First-principles data

Calculations on K3BAs2 in C2/c with rev-vdW-DF2 yield a density ρ of 2.52 g/cm³ and an energy above the convex hull of competing phases of 8 meV atom⁻¹. In experiments on it, the density is 2.464 g/cm³ (monoclinic, calculated from X-ray cell).